Simulation summary

Task: estimate the r2SCAN on HSE06 geometries result for the Hf–vacancy complex (Hf$_\text{Al}$–Vac$_\text{Al}$) in wurtzite aluminum nitride [P6$_3$mc] (charge -1, spin 1/2, about C1 symmetry, nucleus: N with 4 Al at 1.89 to 1.90 Å, 2.89 Å from the atom with the most spin) (remark: in a test radical the isotropic part was over 25% off the all-electron value).
Answer: ¹⁴N isotropic hyperfine coupling constant 5.08 MHz and ¹⁴N anisotropic hyperfine constant b (A∥ = a + 2b) 2.20 MHz